Hf3V2Al3 (P6_3/mcm, no. 193), constrained to the Hf3Nb2Al3 lattice; PBEsol; density of states within about 0.4 eV of the Fermi energy 0.952 states/eV per atom
Sb3B5N8 (P3m1, no. 156); PBE+D3(BJ); density of states within about 0.4 eV of the Fermi energy 0.083 states/eV per atom
Ti2Sn2S5Se3 (Pm, no. 6); r2SCAN+rVV10 (remark: doubtful: the average over energy may be far from the value at the Fermi level itself, and can even change the other way); density of states within about 0.4 eV of the Fermi energy 0.199 states/eV per atom
Cu2SiO4 (Fd-3m, no. 227); PBEsol; density of states within about 0.4 eV of the Fermi energy 0.626 states/eV per atom; spin polarization around the Fermi energy -80.58 %; largest local spin magnetic moment μ_spin 0.612 μB
Ta2NbAl9 (Fmmm, no. 69), under uniaxial strain of +0.8% in the [001] direction; PBEsol; density of states within about 0.4 eV of the Fermi energy 0.185 states/eV per atom; E_strain 0.945 meV atom⁻¹; stress along the uniaxial loading direction (positive for tension) 2.348 GPa
In6P2As3Sb (P3m1, no. 156), +3% (0001) biaxial strain, out-of-plane dimension fixed; r2SCAN; density of states within about 0.4 eV of the Fermi energy 0.448 states/eV per atom; E_strain 18.47 meV atom⁻¹; mean biaxial stress (tension positive) 3.997 GPa
BaSr2Nb3O9 (P4/mmm, no. 123), under biaxial strain of +0.8% in the (110) plane; PBEsol (remark: doubtful); density of states within about 0.4 eV of the Fermi energy 0.238 states/eV per atom; E_strain 1.436 meV atom⁻¹
HfNbV2O8 (P2/m, no. 10), under biaxial strain of +4.5% in the (001) plane; LDA; density of states within about 0.4 eV of the Fermi energy 0.554 states/eV per atom; spin polarization around the Fermi energy 87.28 %; largest local spin magnetic moment μ_spin 1.353 μB; E_strain 36.48 meV atom⁻¹; mean biaxial stress (tension positive) 13.02 GPa
W3MoSi8 (C2/m); PBE; density of states within about 0.4 eV of the Fermi energy 0.124 states/eV per atom
CoGe2 (Cmce), +1% uniaxial strain along [010]; PBEsol; density of states within about 0.4 eV of the Fermi energy 0.413 states/eV per atom; E_strain 0.842 meV atom⁻¹; stress along the uniaxial loading direction (positive for tension) 2.057 GPa
Si2CGe (Cm, no. 8), under uniaxial strain of +2.4% in the [100] direction; GFN1-xTB (tight binding); density of states within about 0.4 eV of the Fermi energy 0.130 states/eV per atom; E_strain 4.850 meV atom⁻¹; stress along the uniaxial loading direction (positive for tension) 3.829 GPa
CrTiCN (Cm, no. 8), under biaxial strain of +1% in the (001) plane; PBEsol; density of states within about 0.4 eV of the Fermi energy 0.380 states/eV per atom; largest local spin magnetic moment μ_spin 1.546 μB; E_strain 3.201 meV atom⁻¹; mean biaxial stress (tension positive) 5.885 GPa
TaNb2P3 (P2/m, no. 10); PBEsol; density of states within about 0.4 eV of the Fermi energy 0.642 states/eV per atom
Li3Fe3PdO8 (R-3m, no. 166), under biaxial strain of +0.8% in the (0001) plane; LDA; density of states within about 0.4 eV of the Fermi energy 0.630 states/eV per atom; spin polarization around the Fermi energy -6.44 %; largest local spin magnetic moment μ_spin 3.773 μB
Zr2SeTe3 (P3m1), -1.2% uniaxial strain along [1-100]; LDA; density of states within about 0.4 eV of the Fermi energy 0.443 states/eV per atom
Ag5NiSn2 (Pm, no. 6), under biaxial strain of +2.4% in the (100) plane; PBEsol; density of states within about 0.4 eV of the Fermi energy 0.399 states/eV per atom; E_strain 7.477 meV atom⁻¹; mean biaxial stress (tension positive) 2.930 GPa